At the SG4 level, ZrSn2S4Se2 [C2/m] (remark: doubtful: it includes the strain energy of another functional's geometry) shows a formation energy of -0.69 eV per atom.
According to DFT (LDA), TiZrSe3Te [Cm] (pressure: 4.5 GPa) has a density of states within about 0.2 eV of the Fermi level of 0.253 states/eV per atom.
At the PET-OMat-S+D3(BJ) (machine-learned potential) level, GaCd2LiSe3S [Cc] shows a shear modulus (Hill average) of 15.08 GPa, a Young's modulus (Hill average) of 40.58 GPa, a highest zone-centre vibration of the computed cell of 418.9 cm⁻¹, an energy relative to the Cm order with 67% unlike pairs of 33.06 meV/atom, a Poisson's ratio (Hill average) of 0.345 and a longitudinal speed of sound in a polycrystal of 3.648 km/s.
At the SevenNet-l3i5 (machine-learned potential) level, AlCu2Ba [R-3m] shows a shear modulus (Hill average) of 18.47 GPa, a Young's modulus (Hill average) of 49.37 GPa, an elastic constant C11 of 106.6 GPa, an elastic constant C12 of 48.24 GPa, an elastic constant C13 of 25.03 GPa and an elastic constant C33 of 65.72 GPa.